Calculated properties

Within DFT-PBE, GaAl3O6 in R32 (remark: doubtful: it includes the strain energy of another functional's geometry) is found to have a ΔE_f of -2.65 eV atom⁻¹.
Hg5ZnS5Se in P2 was studied in PET-OMAD-S (machine-learned potential), where its ΔE_f equals -0.29 eV atom⁻¹.